Within harmonic transition-state theory on rev-vdW-DF2, the reaction Ru(CH2CHCHCH2)(PhEt)* → Ru(CH2CHCHCH)(PhEt)* + H* on Ru(10-15) precovered with 5.9 NH per nm² (1.69 nm² cell, PhEt: ethylbenzene) (remark: this method missed its lab check on clean surfaces' barriers; the layer rearranges into a higher form than its reference, and a lower one may exist; the search may have missed a lower arrangement of the layer; may be too fast, as any rise to the separated fragments isn't counted) is found to have a base-10 logarithm of the forward reaction rate constant in s⁻¹ at 200 °C of 6.1, a base-10 logarithm of the forward reaction rate constant in s⁻¹ at 300 °C of 7.3, a base-10 logarithm of the forward reaction rate constant in s⁻¹ at 400 °C of 8.1 and a base-10 logarithm of the reaction probability per incident gas molecule at 300 °C, if not blocked by the layer of 0.0.
Within harmonic transition-state theory on optB88-vdW//rev-vdW-DF2, the reaction (Cp)* → cyclo[CCHCHCHCH]* + H* on Al/Cu-terminated η2-CuAl(001) (axes b < c < a) (remark: the same calculation in rev-vdW-DF2 missed its lab check on barriers) is found to have a base-10 logarithm of the forward reaction rate constant in s⁻¹ at 200 °C of -0.5, a base-10 logarithm of the forward reaction rate constant in s⁻¹ at 300 °C of 1.8, a base-10 logarithm of the forward reaction rate constant in s⁻¹ at 400 °C of 3.4 and a log10 of the reverse rate constant in s⁻¹ at 300 °C, per site at unit coverages of 1.2.
*CH3CH2I → *CH2CH2I + *H on C6H6*-precovered Mo(110), 1.7 C6H6* nm⁻² (1.75 nm² surface supercell) was studied in harmonic transition-state theory on rev-vdW-DF2 (remark: this method missed its lab check on clean surfaces' barriers; the saddle is mainly another motion than the bond's breaking; may be too fast, as any rise to the separated fragments isn't counted; a reactant or product has no intact minimum; further bonds break past the saddle), where its base-10 logarithm of the forward reaction rate constant in s⁻¹ at 200 °C equals 13.0, its base-10 logarithm of the forward reaction rate constant in s⁻¹ at 300 °C equals 13.0 and its base-10 logarithm of the forward reaction rate constant in s⁻¹ at 400 °C equals 12.9.
the reaction Co(CO)2(NO)* → Co(CO)(NO)* + CO* on Co/Si-terminated CoSi2(110) was studied in harmonic transition-state theory on optB88-vdW//rev-vdW-DF2 (remark: the same calculation in rev-vdW-DF2 missed its lab check on barriers; the saddle has no imaginary mode on a rigid slab), where its base-10 logarithm of the forward reaction rate constant in s⁻¹ at 200 °C equals 12.2, its base-10 logarithm of the forward reaction rate constant in s⁻¹ at 300 °C equals 12.2, its base-10 logarithm of the forward reaction rate constant in s⁻¹ at 400 °C equals 12.3 and its log10 of the reverse rate constant in s⁻¹ at 300 °C, per site at unit coverages equals 8.1.
Within harmonic transition-state theory on optB88-vdW//rev-vdW-DF2, the reaction Rh(C2H4)2(acac)* → Rh(CH3C(O)CHC(CH2)O)(C2H4)2* + H* on Rh(111) precovered with 15.9 Zn per nm² (1.57 nm² cell, acac: acetylacetonate) (remark: the same calculation in rev-vdW-DF2 missed its lab check on clean surfaces' barriers; may be too fast, as any rise to the separated fragments isn't counted) is found to have a base-10 logarithm of the forward reaction rate constant in s⁻¹ at 200 °C of -2.3, a base-10 logarithm of the forward reaction rate constant in s⁻¹ at 300 °C of 0.2, a base-10 logarithm of the forward reaction rate constant in s⁻¹ at 400 °C of 1.9 and a log10 of the probability of reaction per surface impingement from the gas at 300 °C of -9.2.
Al(N(CH3)2)F* → AlF* + N(CH3)2* on the Al-terminated D0_23-ZrAl3(110) surface was studied in harmonic transition-state theory on optB88-vdW//rev-vdW-DF2 (remark: the same calculation in rev-vdW-DF2 missed its lab check on barriers), where its base-10 logarithm of the forward reaction rate constant in s⁻¹ at 200 °C equals 4.2, its base-10 logarithm of the forward reaction rate constant in s⁻¹ at 300 °C equals 5.8, its base-10 logarithm of the forward reaction rate constant in s⁻¹ at 400 °C equals 7.0 and its log10 of the reverse rate constant in s⁻¹ at 300 °C, per site at unit coverages equals 7.3.
Within harmonic transition-state theory on optB88-vdW//rev-vdW-DF2, I* + NH3* → HI* + NH2* on Al-terminated Ni2Al3(10-11) (remark: the same calculation in rev-vdW-DF2 missed its lab check on barriers; the path's real top is probably higher; only an estimate, as no saddle converged) is found to have a log10 of the site-normalized forward rate constant in s⁻¹ at unit coverages, 200 °C of -5.5, a log10 of the site-normalized forward rate constant in s⁻¹ at unit coverages, 300 °C of -2.1, a log10 of the site-normalized forward rate constant in s⁻¹ at unit coverages, 400 °C of 0.2 and a log10 of the reverse rate constant in s⁻¹ at 300 °C, per site at unit coverages of 7.9.
Within harmonic transition-state theory on optB88-vdW//rev-vdW-DF2, H2O(ads) → OH(ads) + H(ads) on NiSi2(111) (Si termination, Si precoverage 15.6 nm⁻²) (1.15 nm² surface supercell) (remark: the same calculation in rev-vdW-DF2 missed its lab check on clean surfaces' barriers; the surface itself rearranges) is found to have a base-10 logarithm of the forward reaction rate constant in s⁻¹ at 200 °C of 9.0, a base-10 logarithm of the forward reaction rate constant in s⁻¹ at 300 °C of 9.3, a base-10 logarithm of the forward reaction rate constant in s⁻¹ at 400 °C of 9.5 and a log10 of the probability of reaction per surface impingement from the gas at 300 °C of -3.2.
the reaction W(C6H6)2* + O* → W(C6H6)* + cyclo[CH(O)CHCHCHCHCH]* on W(110) was studied in harmonic transition-state theory on rev-vdW-DF2 (remark: this method missed its lab check on barriers; only an estimate, as no saddle converged), where its log10 of the site-normalized forward rate constant in s⁻¹ at unit coverages, 200 °C equals -3.4, its log10 of the site-normalized forward rate constant in s⁻¹ at unit coverages, 300 °C equals -0.6 and its log10 of the site-normalized forward rate constant in s⁻¹ at unit coverages, 400 °C equals 1.3.
Within harmonic transition-state theory on r2SCAN+rVV10//rev-vdW-DF2, CHCNH2* → CHCNH* + H* on θ-CuAl2(101) (Al/Cu-terminated) (remark: the same calculation in rev-vdW-DF2 missed its lab check on barriers; the surface itself rearranges) is found to have a base-10 logarithm of the forward reaction rate constant in s⁻¹ at 200 °C of -0.4, a base-10 logarithm of the forward reaction rate constant in s⁻¹ at 300 °C of 1.8, a base-10 logarithm of the forward reaction rate constant in s⁻¹ at 400 °C of 3.4, a log10 of the reverse rate constant in s⁻¹ at 300 °C, per site at unit coverages of 0.8 and a log10 of the probability of reaction per surface impingement from the gas at 300 °C of 0.0.
Within harmonic transition-state theory on optB88-vdW//rev-vdW-DF2, the dissociation of adsorbed TiBr into adsorbed Ti and Br on the Al-terminated Al3Ti(110) surface precovered with 5.7 Al(CH3) per nm² (1.4 nm² surface supercell) (remark: the same calculation in rev-vdW-DF2 missed its lab check on clean surfaces' barriers; the layer rearranges into a lower form than its reference; the layer has a lower arrangement that the search missed; the barrier may be too high, as the path starts above the reactants' lowest state; the saddle has no imaginary mode on a rigid slab; counts from the reactant's rearranged layer; the top may be too high, as its layer is in a higher form than the reactant's; the search may have missed a lower arrangement of the layer) is found to have a base-10 logarithm of the forward reaction rate constant in s⁻¹ at 200 °C of -2.6, a base-10 logarithm of the forward reaction rate constant in s⁻¹ at 300 °C of 0.0 and a base-10 logarithm of the forward reaction rate constant in s⁻¹ at 400 °C of 1.9.
the reaction Ir(acac)(CO)2* → Ir(CH3C(O)CC(CH3)O)(CO)2* + H* on Ir(111) precovered with 15.5 Zn per nm² (1.61 nm² cell, acac: acetylacetonate) was studied in harmonic transition-state theory on optB88-vdW//rev-vdW-DF2 (remark: the same calculation in rev-vdW-DF2 missed its lab check on clean surfaces' barriers; may be too fast, as any rise to the separated fragments isn't counted), where its base-10 logarithm of the forward reaction rate constant in s⁻¹ at 200 °C equals -17.3, its base-10 logarithm of the forward reaction rate constant in s⁻¹ at 300 °C equals -12.2, its base-10 logarithm of the forward reaction rate constant in s⁻¹ at 400 °C equals -8.5 and its log10 of the probability of reaction per surface impingement from the gas at 300 °C equals -20.9.
the reaction Ti(CH3)Cp2* → TiCp2* + CH3* on Si/Ti-terminated C54-TiSi2(131) (axes a < b < c) was studied in harmonic transition-state theory on optB88-vdW//rev-vdW-DF2 (remark: the same calculation in rev-vdW-DF2 missed its lab check on barriers; an adsorbate's ring lies on the surface, and has nearly left its metal), where its base-10 logarithm of the forward reaction rate constant in s⁻¹ at 200 °C equals 6.9, its base-10 logarithm of the forward reaction rate constant in s⁻¹ at 300 °C equals 8.0, its base-10 logarithm of the forward reaction rate constant in s⁻¹ at 400 °C equals 8.8 and its log10 of the reverse rate constant in s⁻¹ at 300 °C, per site at unit coverages equals 2.3.
Within harmonic transition-state theory on rev-vdW-DF2, the reaction CH2CHCHC* → CHCHCHC* + H* on Mo/Si-terminated tetragonal MoSi2(110) (remark: this method missed its lab check on barriers) is found to have a base-10 logarithm of the forward reaction rate constant in s⁻¹ at 200 °C of 7.1, a base-10 logarithm of the forward reaction rate constant in s⁻¹ at 300 °C of 8.2, a base-10 logarithm of the forward reaction rate constant in s⁻¹ at 400 °C of 9.0 and a log10 of the reverse rate constant in s⁻¹ at 300 °C, per site at unit coverages of 8.0.
Within harmonic transition-state theory on rev-vdW-DF2, cleavage of NbCl5* into NbCl4* + Cl* on a NbSi2(10-12) slab terminated by Si and pre-covered by 3.3 N(CH3)2 per nm² (1.53 nm² surface supercell) (remark: this method missed its lab check on clean surfaces' barriers; the layer rearranges into a higher form than its reference, and a lower one may exist; the saddle has no imaginary mode on a rigid slab; the surface itself rearranges; the search may have missed a lower arrangement of the layer; may be too fast, as any rise to the separated fragments isn't counted) is found to have a base-10 logarithm of the forward reaction rate constant in s⁻¹ at 200 °C of 10.8, a base-10 logarithm of the forward reaction rate constant in s⁻¹ at 300 °C of 11.1 and a base-10 logarithm of the forward reaction rate constant in s⁻¹ at 400 °C of 11.3.
Within harmonic transition-state theory on RPBE//rev-vdW-DF2, CH2C(CH)CH2* → CH2C(C)CH2* + H* on the Al-terminated NiAl(100) surface (remark: an H atom lies under the surface at this top, so a lower path may exist; a much lower path may exist) is found to have a base-10 logarithm of the forward reaction rate constant in s⁻¹ at 200 °C of -5.8, a base-10 logarithm of the forward reaction rate constant in s⁻¹ at 300 °C of -2.5, a base-10 logarithm of the forward reaction rate constant in s⁻¹ at 400 °C of -0.2 and a log10 of the reverse rate constant in s⁻¹ at 300 °C, per site at unit coverages of 0.7.